DFT results

- baddeleyite (zirconium dioxide), Y at the Zr position, charge 0, spin 1/2, about C1 symmetry, nucleus: Zr with 7 O at 2.05 to 2.25 Å, 2.17 Å from the atom with the most spin: DD-PBE0 on HSE06 geometries (remark: a lower, rearranged state exists; the isotropic part is numerically unsure by about 3 MHz; the isotropic part lacks core polarization) isotropic ⁹¹Zr hyperfine coupling a 10.8 MHz